NaNbSe2 (space group P63/mmc)
functional: HSE06 with spin-orbit coupling
computed band gap: 1.0 eV

TlGa3O6 (space group Cm)
functional: HSE06
computed band gap: 2.7 eV

Ba₂TaO₃N (space group Immm, no. 71)
functional: HSE06
computed band gap: 1.9 eV

Na2As2SeS3 (space group P1)
functional: r2SCAN
computed band gap: 1.6 eV

barium thorium tin oxide (Ba₂ThSnO₆) (space group R3̄, no. 148)
functional: DD-r2SCANH with spin-orbit coupling
computed band gap: 6.5 eV

YCuAsI (space group P3̄m1, no. 164)
functional: HSE06
computed band gap: 1.5 eV

sodium calcium copper antimonide (Na₂Ca₃CuSb₃) (space group Amm2, no. 38)
functional: HSE06
computed band gap: 1.2 eV

barium cadmium arsenide (Ba₂CdAs₂) (space group Ibam, no. 72)
functional: HSE06
computed band gap: 1.2 eV

KY(CO₃)F₂ (space group R3m, no. 160)
functional: HSE06
computed band gap: 7.5 eV

Bi4Se2S (space group R-3m)
functional: HSE06
computed band gap: 0.0 eV

calcium gallium nitride (CaGa₂N₂) (space group P6̄m2, no. 187)
functional: HSE06
computed band gap: 2.2 eV

Rb2HgCdBr6 (space group Fm-3m)
functional: r2SCAN+rVV10
computed band gap: 0.2 eV

Hg₃P₂Cl₂ (space group C2/m, no. 12)
functional: G0W0 with spin-orbit coupling
computed band gap: 1.9 eV

magnesium gallium nitride (MgGa₂N₂) (space group R3̄m, no. 166)
functional: PBE0
computed band gap: 3.1 eV

K₂Al₂As₂O₇ (space group R3̄m, no. 166)
functional: HSE06
computed band gap: 5.8 eV

yttrium aluminum carbide (Y₃AlC) (space group Pm3̄m, no. 221)
functional: r2SCAN+rVV10
computed band gap: 0.0 eV

zinc telluride (ZnTe)
functional: DD-r2SCANH with spin-orbit coupling
computed band gap: 2.3 eV
expt.: band gap 2.26 eV (bulk)

marshite (copper iodide)
functional: HSE06
computed band gap: 2.6 eV
expt.: band gap 2.95 eV (298 K)

half-Heusler ZrCoBi
functional: HSE06
computed band gap: 1.3 eV

Ca-Pt compound Ca₃Pt (space group Pnma, no. 62)
functional: r2SCAN
computed band gap: 0.0 eV

AlGeSe (space group R-3m)
functional: HSE06
computed band gap: 1.4 eV

PtGeSe (space group Pmn2₁, no. 31)
functional: r2SCAN+rVV10
computed band gap: 0.0 eV

Cs₂P₂Se₆ (space group Immm, no. 71)
functional: G0W0 with spin-orbit coupling
computed band gap: 2.5 eV

iridium platinum boride (IrPt₂B₃) (space group P6̄m2, no. 187)
functional: r2SCAN
computed band gap: 0.0 eV

PbScO2F (space group P4mm)
functional: HSE06
computed band gap: 3.6 eV

actinium ruthenium indium boride (AcRu₂In₂B) (space group P4/mmm, no. 123)
functional: PBEsol
computed band gap: 0.0 eV

ordered Hg₀.₂₅Cd₀.₇₅Se (space group C2/m, no. 12)
functional: DD-r2SCANH with spin-orbit coupling
computed band gap: 2.2 eV

K5(CN2)2(N3) (space group I4/mmm)
functional: r2SCAN+rVV10
computed band gap: 3.0 eV

sodium orthoborate (Na₃BO₃) (space group Cmcm, no. 63)
functional: r2SCAN
computed band gap: 3.6 eV

Rb-Mg-Bi compound RbMgBi (space group P4/nmm, no. 129)
functional: HSE06
computed band gap: 0.9 eV

potassium gold antimonide (K₂AuSb) (space group Cmcm, no. 63), start: r²SCAN
functional: GW (G₀W₀@r2SCAN)
computed band gap: 1.9 eV

cesium scandium telluride (CsScTe₃) (space group Cmcm, no. 63)
functional: HSE06
computed band gap: 0.4 eV